First-principles data

According to PBEsol, Zr4MgN6 in C2/m has an E_form of -1.59 eV per atom.

At the PBEsol level, Zr7TiNi4 in Imma shows an E_form of -0.26 eV per atom.

According to r2SCAN+rVV10, Bi2ZnCdLi2 in P-4m2 has an E_form of -0.28 eV per atom.

According to r2SCAN, Sn14Pt15S18 in R3 has an E_form of -0.52 eV per atom.

According to r2SCAN+D4, Li2Ge2S5 in Pmm2 has an E_form of -0.80 eV per atom.

According to HSE06, BiTa3S6 in R-3c has an E_form of -1.08 eV per atom.

According to r2SCAN+rVV10, Li2InGaTe4 in I-4 has an E_form of -0.73 eV per atom.

According to HSEsol, ZnGe4Te5 in P3m1 has an E_form of -0.14 eV per atom.

At the r2SCAN level, WV2C3 in P6_3/mmc shows an E_form of -0.42 eV per atom.

According to r2SCAN+rVV10, BaAlON in Pbca has an E_form of -2.14 eV per atom.

At the r2SCAN level, Ga4OSe4 in P2/m shows an E_form of -0.90 eV per atom.

At the r2SCAN+rVV10 level, BiHgSrNa in Amm2 shows an E_form of -0.60 eV per atom.

At the r2SCAN+U level, VRh3O6 in R3 shows an E_form of -1.36 eV per atom.

According to HSE06, BaAs2O6 in P-31m has an E_form of -1.81 eV per atom.

According to HSE06, KLaCu2B2S6 in P1 has an E_form of -1.02 eV per atom.

According to r2SCAN+U, VCsO2 in I-42d has an E_form of -2.13 eV per atom.

At the r2SCAN level, Mo2InSe4 in R-3m shows an E_form of -0.60 eV per atom.

According to r2SCAN, potassium lutetium tungstate in P-3m1 has an E_form of -2.71 eV per atom.

At the r2SCAN level, Pd3B2 in R-3c shows an E_form of -0.15 eV per atom.

According to r2SCAN, Al3Ni2Tb in P6/mmm has an E_form of -0.67 eV per atom.

At the r2SCAN level, Ag2CdGeTeS3 in Pmn21 shows an E_form of -0.35 eV per atom.

According to r2SCAN, NbZr3Sc4N8 in I4/mmm has an E_form of -2.01 eV per atom.

At the r2SCANh level, chalcopyrite zinc germanium phosphide shows an E_form of -0.30 eV per atom. Measurements on it find a formation enthalpy of -96.7 kJ/mol.

At the PBEsol level, Zn3Ag6PdRhRu4Ge2Si in P4mm shows an E_form of -0.24 eV per atom.

At the r2SCAN+D4 level, YCI in C2/m shows an E_form of -1.06 eV per atom.

At the r2SCAN+rVV10 level, CF4 in I-43m shows an E_form of -2.02 eV per atom.

According to r2SCAN, Ta2Dy2Pb3BaO12 in P2_1 has an E_form of -2.83 eV per atom.

According to r2SCAN, Be16BC7 in R3m has an E_form of -0.04 eV per atom.

At the r2SCAN+rVV10 level, MgKBr3 in R-3 shows an E_form of -1.79 eV per atom.

At the r2SCAN level, skutterudite Co2Ge3Te3 shows an E_form of -0.15 eV per atom.

According to r2SCAN, Al3GaFe4 in Pmmm has an E_form of -0.22 eV per atom.

According to r2SCAN, PdNa2H4 in I4/mmm has an E_form of -0.32 eV per atom.